Formula  Symmetry  Case  Functional  Remark  Result
SiH(CH3)3* dissociation to SiH(CH3)2* + CH3* on Mo(110) with 2.3 acac/nm² preadsorbed  -  1.75 nm² cell, acac: acetylacetonate  harmonic transition-state theory on RPBE//rev-vdW-DF2  the layer has a lower arrangement that the search missed; only an estimate, as no saddle converged; may be too fast, as any rise to the separated fragments isn't counted; further bonds break past the saddle; the reactant is unbound in this method, so this means little  log10 of the forward rate constant in s⁻¹ at 200 °C -13.4; log10 of the forward rate constant in s⁻¹ at 300 °C -9.2; log10 of the forward rate constant in s⁻¹ at 400 °C -6.3
a-InGaZnO (In:Ga:Zn = 2:1:3)  -  O atom (bonded to 1 In and 3 Zn; 3.35 Å from the defect) at an O vacancy (charge 0; the missing O was bonded to 1 In and 2 Zn; nearest metals Zn at 1.2 Å, In at 1.8 Å, Zn at 2.5 Å, Zn at 3.3 Å and Zn at 3.3 Å)  HSE06 on r2SCAN geometries  such values missed their lab check; a learned potential made the glass  C_Q (e²qQ/h) of ¹⁷O 2.70 MHz
monoclinic ZrO2  P21/c  Ga on Zr's site next to Sc on Zr's site, charge -1, spin 1/2, about C1 symmetry, nucleus: Zr with 7 O at 2.05 to 2.27 Å, 3.68 Å from the atom with the most spin  DD-PBE0 on HSE06 geometries  this charge is never the stable one; the isotropic part is numerically unsure by about 3 MHz; the isotropic part lacks core polarization  ⁹¹Zr isotropic hyperfine coupling constant 0.68 MHz
an O dangling bond (backed by one Si) with added F near the interface of SiO2 on Si(001)  -  4.0 Å into the amorphous SiO2 from interface 1  DFT-HSE06  one site in one model; the passivant doesn't stay bonded at the defect; the defect moves or rebonds away from this site; this method missed its lab check  A_iso(17O) of the atom with the highest spin population, q = -1 -43.6 MHz
zirconium disilicide  No. 63  migration of the oxygen interstitial, highest saddle point along the three-dimensional migration path, O adjacent to 1 Si and 2 Zr  DFT-r2SCAN  rough, from a coarse k-mesh  Ω_rel 14.7 Å^3
hafnium dioxide  -  Hf knock-on, P2₁/c baddeleyite, a < b < c, β = 99°, CN = 7 (O), 192-atom box at 0 K, primary knock-on aimed ~3° off [-100], 46° from any bond direction, straight-line track 0.9 Å from the O atom lying 3.4 Å ahead, E_PKA = 46.9 eV, single trajectory  PBEsol on r2SCAN geometries  not checked against measurements  excess potential energy ΔE_pot over the pristine lattice at the trajectory's highest-energy snapshot 29.22 eV
gallium(III) arsenide  No. 216  substitutional Bi on the As site at the As-core vacancy-type Frank partial, b = 1/3⟨111⟩, line direction ⟨110⟩, stacking fault on (111), lowest-energy core structure found, one defect per 16.0 Å of dislocation line  DFT-r2SCAN  not checked against measurements  ε(+2/0) − E_VBM,bulk at the core 0.36 eV
AlI3 adsorbed on Al-terminated γ-TiAl(110) precovered with 8.8 Cl per nm²  -  1.37 nm² cell  r2SCAN+rVV10//rev-vdW-DF2  the same calculation in rev-vdW-DF2 missed its lab check on clean surfaces; the surface itself rearranges; the layer rearranges into a higher form than its reference, and a lower one may exist; the layer has a lower arrangement that the search missed; the search may have missed a lower arrangement of the layer; may include a further rebuilding of the surface; the layer is metastable; the slab's lower magnetic state isn't used  adsorption energy E_ads (negative = bound) -1.53 eV
a-InGaZnO (In:Ga:Zn = 1:4:1)  -  Ga atom (with a share of the trapped electrons; neighbours O at 1.83, 1.88 and 1.94 Å; nearest metal Zn at 2.40 Å; 1.74 Å from the defect) at an O vacancy (charge 0; the missing O was bonded to 1 Ga and 2 Zn; nearest metals Zn at 1.5 Å, Ga at 1.7 Å, Zn at 1.9 Å, Ga at 3.2 Å and In at 3.6 Å)  LAK on r2SCAN geometries  such values missed their lab check; a learned potential made the glass; includes a lasting rearrangement of the glass  gallium-71 quadrupolar coupling C_Q -20.6 MHz; quadrupolar asymmetry 0.88
ordered InAs0.25P0.75  No. 215  Ni_i, ordered alloy  r2SCAN+rVV10 with HSE06 band edges  a lower state may be missing  q_max (stable charge states) 1 e; lowest stable defect charge state 0.00 e
the reaction 2 Ti(N(CH3)2)2Cl2(g) + 2 SiH4(g) → TiSi2(s) + TiCl4(g) + 4 CH3NCH2(g) + 6 H2(g)  -  -  r2SCAN+rVV10//rev-vdW-DF2  this method missed its lab check, putting depositions too far uphill  electronic energy of reaction 6.26 eV; reaction free energy ΔG(T = 200 °C, pi = 1 bar for each gas) 1.26 eV; reaction free energy ΔG(T = 300 °C, pi = 1 bar for each gas) 0.39 eV; reaction free energy ΔG(T = 400 °C, pi = 1 bar for each gas) -0.49 eV
(0001) surface of β-Si3N4 with OH and NH coverages of 6.0 and 6.0 nm⁻²  -  N atom (in C12H33N4Zr; bonded to 2 C and Zr; one of 3 alike) of reacted Zr(NEtMe)4 (turned into C12H33N4Zr (with H from the slab, on O)), adsorbed at a surface density of 0.67 × 10¹⁴ per cm²  PBEsol ΔSCF on r2SCAN+rVV10 geometries  its lab check passed, but had no case like this; the surface is metastable, as it has a lower form; other products may be lower  N 1s BE (vs. E_vac of the adsorbate-free surface, one-point calibration to experiment) 402.87 eV; ΔBE(N 1s) vs. the substrate peak -0.04 eV